Simulation summary

## intermetallic La3Ga3Al (P-1), neutral missing Ga atom (v_{Ga}) (next to 2 Ga), 28-atom simulation cell, with respect to the elemental phases
DFT (PBEsol) results
E_form: 2.19 eV